Formula, Case, Method, Shortest copper-nickel distance [Å], Shortest copper-aluminum distance [Å], d_min(Cu-Cu) [Å], Cu solute Bader net charge [e], Normal expansion relative to the clean grain boundary [Å]
Cu-on-Al substitutional defect at a CsCl-type NiAl Σ5 (210)[001] symmetric tilt CSL boundary, solute coverage 5.45 atoms/nm², r2SCAN meta-GGA, 2.52, 2.73, 2.86, -0.15, -0.10